First-principles data

| formula | symmetry | system | theory | result |
|---|---|---|---|---|
| Sr3Sn4 | Cmcm | - | DFT-r2SCAN | volume 33.3 Å³ per atom |
| hexagonal BaCdOTe | P63mc | - | a fit to the RPA's screening (on r2SCAN's bands) | inverse range of the screening 1.19 Å⁻¹ |
| (111) orthorhombic intermetallic Na2HgPb surface | Cmcm | - | r2SCAN+rVV10 | surface energy 0.47 J/m² |
| CaBi2O5 | Pbca | (021) surface | r2SCAN+rVV10 | surface energy 0.91 J/m² |
| monoclinic CaCoSi2O6 | C2/c | - | r2SCAN+U | Debye mean of the sound speeds 4.56 km/s; highest sound speed in any direction 8.75 km/s; lowest sound speed in any direction 3.55 km/s; acoustic impedance of a polycrystal 27.7 MRayl; least lattice thermal conductivity at 300 K by Cahill's model 1.36 W/(m K) |
| NaP | P212121 | - | DFT-r2SCAN | formation energy -0.51 eV per atom |
| monoclinic Ta2TeSe2 | P21/m | - | r2SCAN+rVV10 | density 9.98 g/cm³; energy above competing phases -1 meV/atom; cohesive energy 5.65 eV/atom; states at Fermi level 0.37 per eV per atom |
| orthorhombic sodium magnesium telluride (Na2MgTe2) | Ibam | - | DFT-HSE06 | calculated least direct gap 2.96 eV |
| Ca3Pr2Pb4 | P21/c | - | DFT-r2SCAN | density 7.18 g/cm³; energy above competing phases -38 meV/atom; states at Fermi level 0.05 per eV per atom |
| rhombohedral palladium selenide (Pd3Se2) | R32 | - | anisotropic Eliashberg theory in r2SCAN | superconducting temperature by anisotropic Eliashberg theory in r2SCAN, with any correction for spin-orbit coupling 0.0 K |
| rhombohedral intermetallic Hf3Pd4 | R-3 | - | DFT-r2SCAN | shear modulus 34 GPa; Young's modulus 96 GPa |
| Zr3AlN | Cmcm | - | linear response in r2SCAN | electron-phonon coupling λ 0.37 |
| Lu3AlO6 | R-3 | (0001) surface | DFT-r2SCAN | surface energy 1.67 J/m² |
| Sr3Co(CN)3 | P63/m | (21-30) surface, no spin | DFT-r2SCAN | surface energy 0.68 J/m² |
| rhombohedral InGeSe | R-3m | - | HSE06 with spin-orbit coupling where it matters, at 300 K | density-of-states mass of the electrons in HSE06 0.10 mₑ |
| dolomite-type CaSn(BO3)2 | - | - | HISS | calculated band gap by HISS 6.97 eV; calculated excess of the least direct gap over the band gap by HISS 0.37 eV |